Computed values

When the band of the Ge-Si stretch of SiH bonded to two Cl and Ge (one mode per cell) at the reacting site after the step SiH2Cl2(g) → SiHCl2* + H* (at two bonded surface atoms (bare Ge and bare Ge)) on otherwise H-covered Si(110) (1.3 nm² cell) is calculated with rev-vdW-DF2 (remark: not checked against measurements; the product may have lower forms), the infrared intensity (per cell, field normal to the surface) is 0.1 km/mol. When the band of the C-C stretch of CH3 bonded to C (mixed with the rock of CH3 bonded to C; skeletal bend at C bonded to three C and O; the higher in wavenumber of 2 such; 2 modes per cell) at the reacting site after the step O-HfCl3* + tBuOH → O-HfCl2(OtBu)* + HCl (earlier: HfCl4 binds at O-H and loses Cl as HCl) on (101)-oriented alpha-cristobalite SiO₂ with 4.9 Q3 Si-OH surface sites per nm² (1.6 nm² cell) is calculated with DFT-PBEsol (remark: not checked against measurements; the product may have lower forms), the infrared intensity (per cell, field normal to the surface) is 5.5 km/mol. When the band of the rock of NH2 bonded to Si (mixed with the bend of CH bonded to two C and Ru; 2 modes per cell) at the reacting site after the step N-H* + Ru(EtCp)(dmpd) → N-Ru(EtCp)* + Hdmpd (dmpd = 2,4-dimethylpentadienyl) on β-phase Si₃N₄ (0001) surface with areal densities of 6.0 NH₂/nm² and 6.0 NH/nm² (1.5 nm² cell) is calculated with rev-vdW-DF2 (remark: not checked against measurements; the product may have lower forms), the infrared intensity (per cell, field normal to the surface) is 36 km/mol.